DFT results

Formula	Space group	Case	Functional	Remark	Result
Mg2TeO5	C2/c	neutral Mg_Te defect, 48-atom cell	optB86b-vdW	-	net spin magnetic moment per cell 4 μ_B; largest single-site spin moment (m_max) 0.650 μ_B
Pb8Se5Te3	R-3m	Li_Pb defect (site 2 of 4), 4.17% Li	r²SCAN	-	theoretical largest energy gap near the Fermi level 0.874 eV; theoretical energy separation between the highest filled and lowest empty states 0.000 eV
pyrite-type magnesium ditelluride	Pa-3	(110) surface plane, 12.4 Å film	HSE06@PBE	-	VBM depth below vacuum 5.25 eV
HgCu2SbS4	Fmm2	-	r²SCAN	-	volume per atom 22.0 Å^3/atom
CaAu2GaAl intermetallic	P4/nmm	(100) surface plane, 6.5 Å film	optPBE-vdW	-	E_vac − E_F 4.06 eV
PdCoNiRhO6	R3	-	PET-OMat-S (machine-learned potential)	-	Hill-averaged shear modulus G_H 88.15 GPa; Hill-averaged Young's modulus 227.4 GPa; second-order elastic constant C11 303.1 GPa; second-order elastic constant C12 127.1 GPa; second-order elastic constant C13 130.7 GPa; second-order elastic constant C33 245.0 GPa
sodium actinium lead sulfide (NaAcPb2S4)	I4/mmm	(100) surface plane, 11.8 Å film	BEEF-vdW	doubtful: it includes the strain energy of another functional's geometry	surface energy γ 0.35 J m-2
A15 V3Al	-	As_Al defect, 12.5% As	PBEsol	-	unit cell dimension a 4.743 angstrom; average nearest-neighbor distance at the 12-coordinate dopant site 2.612 angstrom; relative change in volume per atom -0.529 %
In2Ga2BAs5	I-4m2	Te_B defect, 1 in 5	r²SCAN	-	unit cell dimension a 4.045 angstrom; lattice constant c 28.79 angstrom; average nearest-neighbor distance at the 4-coordinate dopant site 2.866 angstrom; relative change in volume per atom 2.804 %
CaRuZn intermetallic	C2/m	Sr_Ca defect, 1 in 12	r²SCAN	-	DOS near E_F (about ±0.4 eV) 0.579 states/eV per atom
silver aluminate (AgAlO2)	I-42d	-	HSE06	-	heat of formation -2.03 eV atom⁻¹
TiSn3S6Se2	P3m1	-	TPSSh	-	theoretical largest energy gap near the Fermi level 0.984 eV; theoretical energy separation between the highest filled and lowest empty states 0.984 eV
InGa5Sb3Bi2As	Pmm2	-	PBEsol	-	DOS near E_F (about ±0.4 eV) 0.073 states/eV per atom; mixing energy relative to InGa5Sb3As3 and InGa5Sb3Bi3 in the Pmm2 structure 6.139 meV atom⁻¹
LaIr2CoAl4 intermetallic	R-3m	neutral V_Al defect (13-fold site), 32-atom cell	r²SCAN	-	mean outward displacement of first-shell atoms from the defect site -0.020 angstrom; maximum change in position of a host atom 0.061 angstrom
NbRu3Co2Al4 intermetallic	P4mm	(110) surface plane, 4.2 Å film	r²SCAN	-	magnetization M 0.27 Bohr magnetons per atom
Y2IrPt3Al4 intermetallic	P-4m2	neutral V_Al defect (site 2 of 3), 40-atom cell, from the pure elements	PET-OMAD-S (machine-learned potential)	-	E_f 2.45 eV
Pd9NiIn2 intermetallic	P4/mmm	Ag_Pd defect (site 3 of 4), 1 in 18	HSE06	doubtful: the cells may be in different spin or electronic states, so their differences needn't come from the stated change	DOS near E_F (about ±0.4 eV) 0.400 states/eV per atom; spin polarization near E_F -23.67 %; net spin magnetic moment per cell 4.84 μ_B
Y3Ag2In intermetallic	P4/mmm	(110) surface plane, 10.2 Å film	PBEsol	-	E_vac − E_F 3.49 eV
Sc2InAlC	P4/mmm	Cd substituting for In, 1 in 6	r²SCAN	-	substitutional energy 0.60 eV
Nb3Br8	-	sheet	r²SCAN	doubtful	E_vac − E_F 4.52 eV
MgTa2O6	P42/mnm	Ge substituting for Ta, 1 in 8	r2SCAN+rVV10	-	substitutional energy 7.01 eV
Ga2AlPAs2	P3m1	-	r²SCAN	-	unit cell dimension a 3.961 angstrom; lattice constant c 19.39 angstrom
FeBi2	I4/mcm	(101) surface, 4.4 Å film	PBEsol	-	theoretical bandgap energy 0.00 eV
CaAlSi	I41md	(110) surface, 13.4 Å film	r2SCAN+D3(BJ)	-	DOS near E_F (about ±0.2 eV) 0.344 states/eV per atom
InAl3As2Sb2	P-4m2	neutral V_As defect, 32-atom cell, from the pure elements	r²SCAN	-	E_f 3.53 eV
yttrium iron germanide (YFe2Ge2)	I4/mmm	Al_Fe defect, 1 in 10	r²SCAN	doubtful: it includes the strain energy of another functional's geometry	substitutional energy -0.76 eV
Ca2PdIn intermetallic	P4/mmm	-	PBEsol	-	lowest optical phonon frequency at Γ (imaginary shown as negative) 69.56 cm-1
TiVInC	P63mc	(11-20) surface, 4.6 Å film	PBEsol	-	DOS near E_F (about ±0.2 eV) 0.610 states/eV per atom
MgSc2Au4Al intermetallic	R-3m	Sn_Mg defect, 1 in 4	BEEF-vdW	-	DOS near E_F (about ±0.4 eV) 0.451 states/eV per atom
RhAu2Zn3 intermetallic	P4/mmm	-	r²SCAN	-	DOS near E_F (about ±0.4 eV) 0.252 states/eV per atom; Hill-averaged shear modulus G_H 40.23 GPa; Hill-averaged Young's modulus 110.7 GPa; second-order elastic constant C11 185.6 GPa; second-order elastic constant C12 133.4 GPa; second-order elastic constant C13 131.9 GPa
manganese palladium antimonide (Mn2Pd5Sb)	Pbam	neutral V_Pd defect (site 2 of 3), 32-atom cell	r²SCAN	-	DOS near E_F (about ±0.4 eV) 0.360 states/eV per atom; net spin magnetic moment per cell 0.076 μ_B; largest single-site spin moment (m_max) 4.275 μ_B
TaMo2CN2	P-6m2	-	SevenNet-0 (machine-learned potential)	-	compression modulus 393 GPa